{"formula": "ZrTiAg", "sg": "P4/nmm", "case": "(001) surface, 9.3 Å film", "xc": "TM", "electronic density of states near the Fermi level (within about 0.2 eV) [states/eV per atom]": 1.229}
{"formula": "Au", "sg": "Im-3m", "xc": "PBEsol", "electronic density of states near the Fermi level (within about 0.2 eV) [states/eV per atom]": 0.279, "Fermi velocity averaged over the Fermi surface [10⁵ m/s]": 14.02}
{"formula": "CoGeTi", "case": "slab model of the (10-10) surface, ca. 10 Å thick, in the ordered crystal's own setting", "xc": "LDA", "electronic density of states near the Fermi level (within about 0.2 eV) [states/eV per atom]": 1.106}
{"formula": "Ca5Pd4Rh", "sg": "P4/mmm, no. 123", "case": "(1 1 0) face, 7.4 Å thick film", "xc": "r2SCAN+SOC", "remark": "doubtful", "electronic density of states near the Fermi level (within about 0.2 eV) [states/eV per atom]": 0.383}